First-principles data

At the r2SCAN with semicore states level, an O atom (bonded to 3 Ga at 1.88 to 1.91 Å) in non-crystalline In-Ga oxide of metal composition In:Ga = 1:5 (pristine, quenched model 3) (remark: such values missed their lab check; a learned potential made the glass) shows a ¹⁷O quadrupole coupling C_Q (eQV_zz/h) of 7.52 MHz.
At the r2SCAN with semicore states level, an O atom (bonded to 2 In and 2 Zn at 1.97 to 2.23 Å) in amorphous In-Zn oxide (In:Zn = 2:1) (defect-free, quenched sample 6) (remark: such values missed their lab check; a learned potential made the glass) shows a ¹⁷O quadrupole coupling C_Q (eQV_zz/h) of 1.88 MHz.